Simulation summary

## NaLiTa2O6 (R3), +1.5% uniaxial strain along [0001], other dimensions held
PBE results
strain energy E<sub>s</sub>: 1.524 meV/atom
σ<sub>uniaxial</sub> (tensile > 0): 3.174 GPa

## GaAlN<sub>2</sub> (P3m1, no. 156), under uniaxial strain of +2% in the [0001] direction
PBEsol results
strain energy E<sub>s</sub>: 4.603 meV/atom
σ<sub>uniaxial</sub> (tensile > 0): 6.915 GPa

## cubic Laves phase MgCu<sub>2</sub>, -2.25% biaxial strain in (111), no Poisson relaxation
EAM (force field) results
strain energy E<sub>s</sub>: 12.75 meV/atom
average in-plane stress (σ<sub>xx</sub> + σ<sub>yy</sub>)/2 (tensile > 0): -6.378 GPa

## Al<sub>3</sub>GaSb<sub>4</sub> (P-43m, no. 215), (001) biaxial strain, ε = -2%
PET-OMAD-S (machine-learned potential) results
strain energy E<sub>s</sub>: 5.620 meV/atom
average in-plane stress (σ<sub>xx</sub> + σ<sub>yy</sub>)/2 (tensile > 0): -1.594 GPa

## CoNiBr<sub>4</sub>, two-dimensional crystal, biaxially strained in plane by +2.25%
PET-OMat-S (machine-learned potential) results
strain energy E<sub>s</sub>: 6.713 meV/atom
average in-plane stress σ<sub>2D</sub> (+ tensile, − compressive): 1.136 N/m

## pyrite-type PdSe<sub>2</sub>, (111) biaxial strain, ε = -1%
MACE-MPA-0 (machine-learned potential) results
strain energy E<sub>s</sub>: 1.346 meV/atom
average in-plane stress (σ<sub>xx</sub> + σ<sub>yy</sub>)/2 (tensile > 0): -1.074 GPa

## NaBaIn<sub>2</sub>GaP<sub>4</sub> (P-42m, no. 111), ε = -4.5% along [001], all other strain components zero
PBE results
strain energy E<sub>s</sub>: 10.06 meV/atom
σ<sub>uniaxial</sub> (tensile > 0): -2.490 GPa

## Ru<sub>5</sub>Pt<sub>3</sub> (P-6m2, no. 187), +2% biaxial strain in (0001), no Poisson relaxation
MACE-MPA-0 (machine-learned potential) results
strain energy E<sub>s</sub>: 25.29 meV/atom
average in-plane stress (σ<sub>xx</sub> + σ<sub>yy</sub>)/2 (tensile > 0): 13.11 GPa